Crystal & Symmetry & Case & Functional & Work function [eV] \\
\hline
Ru-Co-Al compound RuCo$_{4}$Al$_{5}$ & - & (101)-cut slab, parent-cubic {510} orientation, with a thickness of about 11 Å & PBEsol & 4.2 \\
Pt-Ag compound Pt$_{4}$Ag & R$\bar{3}$m & (10$\bar{1}$1) face, 9.5 Å thick layer & PBEsol & 5.4 \\